DFT results

PBEsol with a finer k-mesh on r2SCAN+rVV10 geometries predicts that a short-circuited SrRuO₃/PbTiO₃/SrRuO₃ (001) capacitor with a tetragonal P4mm film and RuO₂-terminated electrodes (17 cation planes thick, ending in PbO, cubic perovskite SrRuO3 strained to fit the film, abrupt single-domain model, with Sr in place of all the outermost cations at its top interface) (remark: not checked against measurements) has a [E(P↑) − E(P↓)]/A of -0.10 J/m².
PBEsol on r2SCAN+rVV10 geometries gives a shorted capacitor of polar (Pca21) Hf0.5Zr0.5O2 (001) between Ti-ended TiN(111) electrodes (8 cation planes thick, ordered alloy, rock-salt TiN strained to fit the film, abrupt single-domain model, polarization counted from cubic fluorite, with 1/6 O added for each outermost cation at its top interface) (remark: not checked against measurements) a [E(P↑) − E(P↓)]/A of 0.00 J/m².